DFT results

Q: What does DFT-HSE06 give for C on O's site next to Mg on Hf's site in HfZrO4 [Pc] (polar orthorhombic phase, Hf and Zr in alternate (001) planes, charge -1, spin 1/2, on the O site with 2 Hf and 1 Zr at a mean 2.11 Å, about C1 symmetry, nucleus: Zr with 6 O at 2.06 to 2.44 Å and 1 C at 2.31 Å, 2.31 Å from the atom with the most spin) (remark: the isotropic part lacks core polarization)?
A: The ⁹¹Zr anisotropic hyperfine coupling constant b (A∥ = a + 2b) is -4.30 MHz.

Q: What does PBEsol on HSE06 geometries give for C on O's site next to Cl on O's site in monoclinic ZrO2 [P21/c] (charge -2, spin 1/2, on the O site with 4 Zr at a mean 2.21 Å and the O site with 3 Zr at a mean 2.09 Å, about C1 symmetry, nucleus: Zr with 7 O at 2.06 to 2.28 Å, 3.11 Å from the atom with the most spin) (remark: hardly checked against measurements for such a metal; the orbital term is left out, and may be large; the isotropic part lacks core polarization)?
A: The ⁹¹Zr anisotropic hyperfine coupling constant b (A∥ = a + 2b) is -6.95 MHz.